{"compound": "C15 ScNi₂", "method": "r2SCAN + Boltzmann transport with electron-phonon scattering", "remark": "this method missed its lab check", "phonon-limited electrical resistivity at 295 K [μΩ-cm]": 26.7, "phonon-limited electron mean free path at 295 K, calculated as ρλ divided by the phonon-limited resistivity [nm]": 5.23}
{"compound": "LiRhAl₂", "space_group": "#225", "method": "PBEsol + Boltzmann transport", "remark": "the same calculation in r2SCAN missed its lab check", "phonon-limited electrical resistivity at 295 K [μΩ-cm]": 8.30, "phonon-limited electrical resistivity at 373 K [μΩ-cm]": 10.8, "phonon-limited electrical resistivity at 673 K [μΩ-cm]": 20.3}
{"compound": "beta-lithium aluminide", "method": "PBEsol + Boltzmann transport with electron-phonon scattering", "remark": "the same calculation in r2SCAN missed its lab check", "phonon-limited electrical resistivity at 295 K [μΩ-cm]": 33.8, "phonon-limited electron mean free path at 295 K, calculated as ρλ divided by the phonon-limited resistivity [nm]": 9.08}
{"compound": "ScCu₂", "space_group": "#139", "method": "RPBE + Boltzmann transport", "remark": "the same calculation in r2SCAN missed its lab check", "a-axis phonon-limited resistivity at 295 K [μΩ-cm]": 11.9, "electron-phonon resistivity at 295 K along [001] [μΩ-cm]": 12.8, "phonon-limited electrical resistivity at 295 K, averaged over directions [μΩ-cm]": 12.2}
{"compound": "Hf2Ag", "space_group": "I4/mmm", "method": "RPBE + Boltzmann transport with electron-phonon scattering", "remark": "the same calculation in r2SCAN missed its lab check", "a-axis phonon-limited resistivity at 295 K [μΩ-cm]": 20.7, "electron-phonon resistivity at 295 K along [001] [μΩ-cm]": 19.5, "resistivity due to phonon scattering at T = 295 K (1/σ_avg, with σ averaged over directions) [μΩ-cm]": 20.3, "phonon-limited electron mean free path at 295 K, calculated as ρλ divided by the phonon-limited resistivity [nm]": 10.2}
{"compound": "MgNiGe", "space_group": "Pnma", "method": "r2SCAN + Boltzmann transport", "remark": "this method missed its lab check", "a-axis phonon-limited resistivity at 295 K [μΩ-cm]": 31.1, "electron-phonon resistivity at 295 K along [010] [μΩ-cm]": 12.6, "electron-phonon resistivity at 295 K along [001] [μΩ-cm]": 17.0, "phonon-limited electrical resistivity at 295 K, averaged over directions [μΩ-cm]": 17.6}
{"compound": "CoPdP", "space_group": "#129", "method": "r2SCAN + Boltzmann transport with electron-phonon scattering", "remark": "this method missed its lab check", "a-axis phonon-limited resistivity at 295 K [μΩ-cm]": 25.1, "electron-phonon resistivity at 295 K along [001] [μΩ-cm]": 21.4, "resistivity due to phonon scattering at T = 295 K (1/σ_avg, with σ averaged over directions) [μΩ-cm]": 23.7, "phonon-limited electron mean free path at 295 K, calculated as ρλ divided by the phonon-limited resistivity [nm]": 13.7}
{"compound": "BaGe (barium monogermanide)", "space_group": "#63", "system": "axes c < a < b", "method": "RPBE + Boltzmann transport with electron-phonon scattering", "remark": "the same calculation in r2SCAN missed its lab check", "a-axis phonon-limited resistivity at 295 K [μΩ-cm]": 60.9, "electron-phonon resistivity at 295 K along [010] [μΩ-cm]": 318, "electron-phonon resistivity at 295 K along [001] [μΩ-cm]": 32.3, "resistivity due to phonon scattering at T = 295 K (1/σ_avg, with σ averaged over directions) [μΩ-cm]": 59.3, "phonon-limited electron mean free path at 295 K, calculated as ρλ divided by the phonon-limited resistivity [nm]": 8.29}
{"compound": "L12 Cu₃Au", "space_group": "#221", "method": "r2SCAN+SOC + Boltzmann transport", "remark": "the same calculation in r2SCAN missed its lab check", "phonon-limited electrical resistivity at 295 K [μΩ-cm]": 3.51, "phonon-limited electrical resistivity at 373 K [μΩ-cm]": 4.49, "phonon-limited electrical resistivity at 673 K [μΩ-cm]": 8.12}
{"compound": "PtAg₃", "space_group": "#221", "method": "RPBE + Boltzmann transport with electron-phonon scattering", "remark": "the same calculation in r2SCAN missed its lab check", "phonon-limited electrical resistivity at 295 K [μΩ-cm]": 3.15, "phonon-limited electron mean free path at 295 K, calculated as ρλ divided by the phonon-limited resistivity [nm]": 35.5}
{"compound": "D022 tantalum trialuminide", "system": "D022 structure", "method": "PBEsol + Boltzmann transport", "remark": "the same calculation in r2SCAN missed its lab check", "a-axis phonon-limited resistivity at 295 K [μΩ-cm]": 23.4, "electron-phonon resistivity at 295 K along [001] [μΩ-cm]": 23.1, "phonon-limited electrical resistivity at 295 K, averaged over directions [μΩ-cm]": 23.3}
{"compound": "rock salt zirconium(IV) carbide", "method": "RPBE + Boltzmann transport with electron-phonon scattering", "remark": "the same calculation in r2SCAN missed its lab check", "phonon-limited electrical resistivity at 295 K [μΩ-cm]": 18.9, "phonon-limited electron mean free path at 295 K, calculated as ρλ divided by the phonon-limited resistivity [nm]": 16.6}
{"compound": "D019 Al₃Y", "space_group": "#194", "method": "r2SCAN+SOC + Boltzmann transport", "remark": "the same calculation in r2SCAN missed its lab check", "a-axis phonon-limited resistivity at 295 K [μΩ-cm]": 22.9, "electron-phonon resistivity at 295 K along [001] [μΩ-cm]": 9.26, "phonon-limited electrical resistivity at 295 K, averaged over directions [μΩ-cm]": 15.4}
{"compound": "NiSi", "space_group": "Pmmn", "system": "with the a axis shorter than b", "method": "RPBE + Boltzmann transport", "remark": "the same calculation in r2SCAN missed its lab check", "a-axis phonon-limited resistivity at 295 K [μΩ-cm]": 12.8, "electron-phonon resistivity at 295 K along [010] [μΩ-cm]": 12.3, "electron-phonon resistivity at 295 K along [001] [μΩ-cm]": 7.67, "phonon-limited electrical resistivity at 295 K, averaged over directions [μΩ-cm]": 10.3}
{"compound": "YAu₂Si₂", "space_group": "#139", "method": "PBEsol + Boltzmann transport", "remark": "the same calculation in r2SCAN missed its lab check", "a-axis phonon-limited resistivity at 295 K [μΩ-cm]": 17.3, "electron-phonon resistivity at 295 K along [001] [μΩ-cm]": 15.5, "phonon-limited electrical resistivity at 295 K, averaged over directions [μΩ-cm]": 16.7}
{"compound": "WPt2", "space_group": "Immm", "system": "axes a < b < c", "method": "PBEsol + Boltzmann transport with electron-phonon scattering", "remark": "the same calculation in r2SCAN missed its lab check", "a-axis phonon-limited resistivity at 295 K [μΩ-cm]": 7.66, "electron-phonon resistivity at 295 K along [010] [μΩ-cm]": 17.3, "electron-phonon resistivity at 295 K along [001] [μΩ-cm]": 30.6, "resistivity due to phonon scattering at T = 295 K (1/σ_avg, with σ averaged over directions) [μΩ-cm]": 13.6, "phonon-limited electron mean free path at 295 K, calculated as ρλ divided by the phonon-limited resistivity [nm]": 6.34}
{"compound": "LiRhIn₂", "space_group": "#225", "method": "r2SCAN + Boltzmann transport with electron-phonon scattering", "remark": "this method missed its lab check", "phonon-limited electrical resistivity at 295 K [μΩ-cm]": 8.58, "phonon-limited electron mean free path at 295 K, calculated as ρλ divided by the phonon-limited resistivity [nm]": 11.0}
{"compound": "LuAu₂", "space_group": "#139", "method": "RPBE + Boltzmann transport with electron-phonon scattering", "remark": "the same calculation in r2SCAN missed its lab check", "a-axis phonon-limited resistivity at 295 K [μΩ-cm]": 9.53, "electron-phonon resistivity at 295 K along [001] [μΩ-cm]": 7.39, "resistivity due to phonon scattering at T = 295 K (1/σ_avg, with σ averaged over directions) [μΩ-cm]": 8.69, "phonon-limited electron mean free path at 295 K, calculated as ρλ divided by the phonon-limited resistivity [nm]": 18.0}
{"compound": "SrMg", "space_group": "#221", "method": "RPBE + Boltzmann transport with electron-phonon scattering", "remark": "the same calculation in r2SCAN missed its lab check", "phonon-limited electrical resistivity at 295 K [μΩ-cm]": 20.3, "phonon-limited electron mean free path at 295 K, calculated as ρλ divided by the phonon-limited resistivity [nm]": 7.44}
{"compound": "Al₂Y", "space_group": "#227", "method": "RPBE + Boltzmann transport", "remark": "the same calculation in r2SCAN missed its lab check", "phonon-limited electrical resistivity at 295 K [μΩ-cm]": 31.3, "phonon-limited electrical resistivity at 373 K [μΩ-cm]": 40.0, "phonon-limited electrical resistivity at 673 K [μΩ-cm]": 67.5}
{"compound": "Ta₂Si (ditantalum silicide)", "space_group": "#140", "method": "PBEsol + Boltzmann transport", "remark": "the same calculation in r2SCAN missed its lab check", "a-axis phonon-limited resistivity at 295 K [μΩ-cm]": 43.5, "electron-phonon resistivity at 295 K along [001] [μΩ-cm]": 27.6, "phonon-limited electrical resistivity at 295 K, averaged over directions [μΩ-cm]": 36.5}
{"compound": "L12 ZrPt₃", "method": "PBEsol + Boltzmann transport with electron-phonon scattering", "remark": "the same calculation in r2SCAN missed its lab check", "phonon-limited electrical resistivity at 295 K [μΩ-cm]": 10.0, "phonon-limited electron mean free path at 295 K, calculated as ρλ divided by the phonon-limited resistivity [nm]": 59.8}
{"compound": "Li₂AgAl", "space_group": "#216", "method": "r2SCAN + Boltzmann transport", "remark": "this method missed its lab check", "phonon-limited electrical resistivity at 295 K [μΩ-cm]": 6.62, "phonon-limited electrical resistivity at 373 K [μΩ-cm]": 8.67, "phonon-limited electrical resistivity at 673 K [μΩ-cm]": 16.3}
{"compound": "RuSb", "space_group": "#62", "method": "r2SCAN+SOC + Boltzmann transport", "remark": "the same calculation in r2SCAN missed its lab check; the mean free path is too short for Boltzmann transport to be reliable", "a-axis phonon-limited resistivity at 295 K [μΩ-cm]": 104, "electron-phonon resistivity at 295 K along [010] [μΩ-cm]": 37.0, "electron-phonon resistivity at 295 K along [001] [μΩ-cm]": 76.3, "phonon-limited electrical resistivity at 295 K, averaged over directions [μΩ-cm]": 60.3}
{"compound": "B2 ScAl", "space_group": "#221", "method": "RPBE + Boltzmann transport with electron-phonon scattering", "remark": "the same calculation in r2SCAN missed its lab check", "phonon-limited electrical resistivity at 295 K [μΩ-cm]": 16.8, "phonon-limited electron mean free path at 295 K, calculated as ρλ divided by the phonon-limited resistivity [nm]": 11.6}
{"compound": "B2 ScCu", "space_group": "Pm-3m", "method": "PBEsol + Boltzmann transport", "remark": "the same calculation in r2SCAN missed its lab check", "phonon-limited electrical resistivity at 295 K [μΩ-cm]": 21.2, "phonon-limited electrical resistivity at 373 K [μΩ-cm]": 27.1, "phonon-limited electrical resistivity at 673 K [μΩ-cm]": 49.3}
{"compound": "YNi₄B", "space_group": "#191", "method": "r2SCAN+SOC + Boltzmann transport", "remark": "the same calculation in r2SCAN missed its lab check", "a-axis phonon-limited resistivity at 295 K [μΩ-cm]": 28.9, "electron-phonon resistivity at 295 K along [001] [μΩ-cm]": 9.93, "phonon-limited electrical resistivity at 295 K, averaged over directions [μΩ-cm]": 17.7}
{"compound": "Ni₂Ga₃", "space_group": "#164", "method": "r2SCAN + Boltzmann transport with electron-phonon scattering", "remark": "this method missed its lab check", "a-axis phonon-limited resistivity at 295 K [μΩ-cm]": 6.11, "electron-phonon resistivity at 295 K along [001] [μΩ-cm]": 8.92, "resistivity due to phonon scattering at T = 295 K (1/σ_avg, with σ averaged over directions) [μΩ-cm]": 6.82, "phonon-limited electron mean free path at 295 K, calculated as ρλ divided by the phonon-limited resistivity [nm]": 19.6}
{"compound": "CaSn", "space_group": "Cmcm", "system": "axes c < a < b", "method": "RPBE + Boltzmann transport with electron-phonon scattering", "remark": "the same calculation in r2SCAN missed its lab check", "a-axis phonon-limited resistivity at 295 K [μΩ-cm]": 38.0, "electron-phonon resistivity at 295 K along [010] [μΩ-cm]": 69.4, "electron-phonon resistivity at 295 K along [001] [μΩ-cm]": 34.1, "resistivity due to phonon scattering at T = 295 K (1/σ_avg, with σ averaged over directions) [μΩ-cm]": 42.8, "phonon-limited electron mean free path at 295 K, calculated as ρλ divided by the phonon-limited resistivity [nm]": 6.50}
{"compound": "InBi (indium monobismuthide)", "space_group": "#129", "method": "r2SCAN + Boltzmann transport with electron-phonon scattering", "remark": "this method missed its lab check; without dispersion, so weakly bound layers or chains may lie too far apart", "a-axis phonon-limited resistivity at 295 K [μΩ-cm]": 41.1, "electron-phonon resistivity at 295 K along [001] [μΩ-cm]": 77.7, "resistivity due to phonon scattering at T = 295 K (1/σ_avg, with σ averaged over directions) [μΩ-cm]": 48.8, "phonon-limited electron mean free path at 295 K, calculated as ρλ divided by the phonon-limited resistivity [nm]": 6.97}
{"compound": "PtCu₃", "space_group": "#221", "method": "PBEsol + Boltzmann transport", "remark": "the same calculation in r2SCAN missed its lab check", "phonon-limited electrical resistivity at 295 K [μΩ-cm]": 3.33, "phonon-limited electrical resistivity at 373 K [μΩ-cm]": 4.25, "phonon-limited electrical resistivity at 673 K [μΩ-cm]": 7.63}
{"compound": "Ni3Sn", "space_group": "P63/mmc", "method": "r2SCAN + Boltzmann transport with electron-phonon scattering", "remark": "this method missed its lab check", "a-axis phonon-limited resistivity at 295 K [μΩ-cm]": 16.9, "electron-phonon resistivity at 295 K along [001] [μΩ-cm]": 6.90, "resistivity due to phonon scattering at T = 295 K (1/σ_avg, with σ averaged over directions) [μΩ-cm]": 11.4, "phonon-limited electron mean free path at 295 K, calculated as ρλ divided by the phonon-limited resistivity [nm]": 11.3}